First-principles data

RPBE//rev-vdW-DF2 gives the reaction Ni(tmeda)Cl2* → Ni(CH3N(CH2)CH2CH2N(CH3)CH3)Cl2* + H* on Ni/Si-terminated NiSi(111) precovered with 5.2 Cl per nm² (1.54 nm² cell, tmeda: tetramethylethylenediamine) (remark: the layer rearranges into a higher form than its reference, and a lower one may exist; the search may have missed a lower arrangement of the layer; may be bound too weakly, as this method favours another spin; it binds differently on the clean surface) an energy of the transition state less that on the clean surface, both relative to the gas of 1.81 eV. optB88-vdW//rev-vdW-DF2 predicts that the reaction HCOOH* → HCO* + OH* on Ru(0001) precovered with 0.6 cymene per nm² (1.59 nm² cell, cymene: p-cymene) (remark: the same calculation in rev-vdW-DF2 missed its lab check on clean surfaces' barriers; the clean surface's cell may differ in width) has an energy of the transition state less that on the clean surface, both relative to the gas of 0.03 eV.